## amorphous SiO₂ with 4.1×10¹⁴ OH/cm², reaction C2H3O2* + NH3 → AcOH + NH2* at a full inhibitor layer of acetic acid (bound by AcOH + OH* → C2H3O2* + H2O; 3.4 per nm²), 1.45 nm² supercell, gas pressure 10 Pa
transition-state theory on r2SCAN+rVV10 results
remark: this method missed its lab check on layers' densities and losses; one patch of a glass that a learned potential made; the slab has a lower form
Arrhenius-form activation energy for release of the gaseous product from the surface at 250 °C: 0.50 eV
log10 of the prefactor of desorption of the gaseous product in s⁻¹ at 250 °C: 16.8
log10 of the desorption rate constant of the gaseous product in s⁻¹ at 250 °C: 12.0

## aqueous-phase OH⁻ attack cleaving the Sn–N linkage of the Sn(OH)₃-NHSn(OH)₃ cluster representing an oxidized tin nitride surface, hydrolysis reaction, 3 additional explicit waters, etchant concentration 1 mol/L
ωB97M-V/SMD//B3LYP-D4 results
remark: this method missed its lab check; includes the metal's uptake of water; the metal may hold too few waters; forms with a further bridge, which can be much lower, were left out
electronic complexation energy (reactant complex minus separated reactants): -245.0 kJ mol⁻¹
transition-state electronic energy for Sn–N bond cleavage relative to separated reactants: -183.1 kJ mol⁻¹
electronic energy of the post-reactive complex measured from the reactants at infinite separation: -242.5 kJ mol⁻¹

## aqueous half-reaction [CoF(H2O)5]²⁺ + e⁻ ⇌ [CoF(H2O)5]⁺
PBE0-D3(BJ)/SMD//B3LYP-D4 with no outer waters and a literature proton hydration energy results
remark: the same calculation in ωB97M-V/SMD missed its lab check; the method's mean absolute error on like measurements is 0.38 V
E⁰ vs. standard hydrogen electrode: 2.39 V

## RhI adsorbed on the Al/Rh-terminated RhAl(110) surface
RPBE//rev-vdW-DF2 results
remark: the same calculation in rev-vdW-DF2 missed its lab check
E_form (ref. Rh(s), HI(g), H₂(g)): -0.79 eV

## amorphous In-Ga-Zn-O (In:Ga:Zn = 3:1:2), Ga atom (bonded to 5 O; 3.03 Å from the defect) at an O vacancy (charge 0; the missing O was bonded to 2 In, 1 Ga and 1 Zn; nearest metals Ga at 1.5 Å, In at 1.9 Å, Zn at 2.0 Å, In at 2.6 Å and Ga at 3.0 Å)
LAK on r2SCAN geometries results
remark: such values missed their lab check; a learned potential made the glass
⁷¹Ga quadrupole coupling constant (C_Q): 11.4 MHz

## aqueous cleavage of the Si-O bond of Si((CH2)3NH2)(OH)2-OSiH3 (a cluster model of a low-k film or a silane's monolayer) by HF2⁻, plus 3 explicit H2O, etchant conc. 1 M, proceeding associatively
PBE0-D3(BJ)/SMD//B3LYP-D4 results
remark: this method missed its lab check
Gibbs energy of activation at 25 °C taken as the largest increase from the reactants or any preceding minimum: 52.2 kJ mol⁻¹
common logarithm of the transition-state theory (TST) rate per bond per second in 1 molar etchant at 25 °C: 3.6

## gaseous Co(SiH3), name: (silyl)cobalt
CCSD(T)//ωB97X-D3(BJ) results
remark: not checked against measurements
VIE: 7.81 eV
IE_ad: 7.62 eV
vertical electron affinity: 0.81 eV

## reactant complex of the gas-phase reaction CoCp(CO) + SiH3OH → CoH(OSiH3)Cp(CO), triplet; second reactant: a molecular model of a lone silanol, in its smallest model; surface modeled: silica
ωB97M-V//ωB97X-D3(BJ) results
remark: not checked against measurements
relative enthalpy ΔH at 298 K (isolated reactants taken as zero): -30.2 kJ mol⁻¹